* Cu2MgSiSeS3 [Cm, No. 8], at 300 K: r²SCAN cubic anharmonicity of the forces at classical thermal amplitudes as a percentage of the harmonic term 20, percent 4-phonon contribution to τ⁻¹ of heat-carrying phonons 12, off-diagonal contribution to lattice thermal conductivity in percent 3
* BaY6Si3B6O24F2 [P3m1, No. 156]: r²SCAN formation enthalpy -3.37 eV/atom
* ScPtP [Pnma, No. 62]: r²SCAN Pt–P nearest-neighbor distance 2.40 Å, Sc–P nearest-neighbor distance 2.68 Å
* pyrochlore calcium pyroniobate, Ca 2p XPS peak, reference: calcium, in space group 225: r²SCAN BE relative to the VBM 344.53 eV, shift in binding energy -1.67 eV, initial-state core-level shift -4.13 eV, final-state part of the XPS binding energy shift 2.46 eV
* tin(IV) selenite (Sn(SeO3)2) [P21/c, No. 14], holes: HSE06 + spin-orbit coupling S (600 K, doping 1e+18 cm⁻³) 717 μV/K, S (600 K, doping 1e+19 cm⁻³) 519 μV/K, S (600 K, doping 1e+20 cm⁻³) 321 μV/K, S (600 K, doping 1e+21 cm⁻³) 134 μV/K
* Cu3VSeS3 [R3m], at 300 K: r²SCAN upper cut-off frequency enclosing 50% of the integrated spectral thermal conductivity κ(ω) for 100 nm grains 54 cm-1, upper cut-off frequency enclosing 90% of the integrated spectral thermal conductivity κ(ω) for 100 nm grains 79 cm-1
* Sn2WO5 [P21/c]: r²SCAN+rVV10 1D u_rms(Sn) at 0 K 0.040 Å, 1D u_rms(W) at 0 K 0.030 Å, 1D u_rms(O) at 0 K 0.060 Å
* α-samarium molybdate: r²SCAN mean polar LO phonon energy 57 meV
* SO3 [P21/c], holes: r²SCAN + spin-orbit coupling (PF/τ)_max (300 K) 7.3 ×10¹⁰ W/(m K² s), (PF/τ)_max (600 K) 11 ×10¹⁰ W/(m K² s), (PF/τ)_max (900 K) 12 ×10¹⁰ W/(m K² s)
* gallium(III) sulfide (Ga2S3) [I41md, No. 109]: r²SCAN+rVV10 and r²SCAN maximum thickness-shear electromechanical coupling coefficient k² 0.6 %, maximum effective transverse piezoelectric coefficient e31,f 0.15 C/m2, largest energy harvesting figure of merit e31,f²/ε 0.36 GPa
* ordered Hg0.2Cd0.8Se [R3m, No. 160]: HSE06 + spin-orbit coupling σ/τ (undoped, 600 K) 0.00074 ×10¹⁸ per Ω m s, σ/τ (undoped, 900 K) 0.022 ×10¹⁸ per Ω m s
* LaYZn2As2O2 [P4mm, No. 99], electron carriers: HSE06 + spin-orbit coupling S (300 K, doping 1e+18 cm⁻³) -363 μV/K, S (300 K, doping 1e+19 cm⁻³) -184 μV/K, S (300 K, doping 1e+20 cm⁻³) -98 μV/K, S (300 K, doping 1e+21 cm⁻³) -41 μV/K
* YScO2(O2) [Cm, No. 8]: r²SCAN Kurtz–Perry effective second-harmonic generation coefficient dKP 1.87 pm/V, largest nonlinear optical coefficient d with fundamental and second harmonic polarised in the same direction 3.09 pm/V, Miller δ 0.058 pm/V
* BiCoIrO6 [P42nm], at 600 K: r²SCAN+U lattice thermal conductivity along the a axis 4.7 W m-1 K-1, lattice thermal conductivity along the b axis 4.7 W m-1 K-1, c-axis phonon thermal conductivity kph 5.1 W m-1 K-1
* Cu2SnTe3 [Imm2]: r²SCAN + spin-orbit coupling (remark: The undoped crystal's own electrons and holes change the coefficient by 10 μV/K or more up to 10²⁰ per cm³ at 300 K, up to 10²⁰ at 600 K and up to 10²¹ at 900 K, and the second set's often at heavier doping and lower temperature too. Those values, of which some even have their sign reversed, hang on the overlap, and on giving electrons and holes the same relaxation time. r2SCAN can close a real gap. HSE06 gives these bands no gap) thermopower S (undoped, a direction, 300 K) 0 μV/K, thermopower S (undoped, a direction, 600 K) -5 μV/K, thermopower S (undoped, a direction, 900 K) -9 μV/K, undoped b-axis Seebeck coefficient at 300 K -11 μV/K, undoped b-axis Seebeck coefficient at 600 K -35 μV/K, undoped b-axis Seebeck coefficient at 900 K -57 μV/K
* CaAg2ZnF8 [P-1, No. 2], at 300 K: r²SCAN upper cut-off frequency enclosing 50% of the integrated spectral thermal conductivity κ(ω) for 100 nm grains 87 cm-1, upper cut-off frequency enclosing 90% of the integrated spectral thermal conductivity κ(ω) for 100 nm grains 315 cm-1